Formula  Case  Theory  Remark  Result
unsupported 6-cation-layer HfO2 (010) slab cleaved from the monoclinic P21/c phase  at -1.5% biaxial strain, bare  r2SCAN+rVV10  not checked against measurements  average Bader charge on the cations of cation plane 1, counting inwards from the surface (mean of the two sides) 2.60 e; average Bader charge on the cations of cation plane 2, counting inwards from the surface (mean of the two sides) 2.63 e; average Bader charge on the cations of cation plane 3, counting inwards from the surface (mean of the two sides) 2.64 e
free-standing (101) slab of tetragonal (P42/nmc) Hf0.5Zr0.5O2 with 3 cation layers  indexed on a 3.6 × 3.6 × 5.2 Å cell, Hf and Zr in alternate planes, in-plane lattice relaxed, with areas as cut, bare  r2SCAN+rVV10  not checked against measurements; the film left that phase as it relaxed, and what it became depends on the search  average Bader charge on the cations of cation plane 1, counting inwards from the surface (mean of the two sides) 2.68 e; average Bader charge on the cations of cation plane 2, counting inwards from the surface (mean of the two sides) 2.70 e
antipolar Pbca ZrO2 (100) slab in vacuum (7 cation layers)  indexed on a 10.1 × 5.3 × 5.1 Å cell, bare  r2SCAN+rVV10  not checked against measurements  average cation Bader charge in cation layer 1 (counted from the surface with the higher vacuum level) 2.60 e; average cation Bader charge in cation layer 2 (counted from the surface with the higher vacuum level) 2.68 e; average cation Bader charge in cation layer 3 (counted from the surface with the higher vacuum level) 2.67 e; average cation Bader charge in cation layer 4 (counted from the surface with the higher vacuum level) 2.68 e; average cation Bader charge in cation layer 5 (counted from the surface with the higher vacuum level) 2.68 e; average cation Bader charge in cation layer 6 (counted from the surface with the higher vacuum level) 2.67 e